First-principles data

Task: estimate the PBEsol result for t-hafnium oxide (under 9 GPa pressure).
Answer: enthalpy relative to the fluorite structure -10.18 meV/atom

Task: estimate the SevenNet-0+D3(BJ) (machine-learned potential) result for TiO2 (titanium dioxide) (P42/nmc) (under 6 GPa pressure).
Answer: enthalpy relative to the fluorite structure -59.93 meV/atom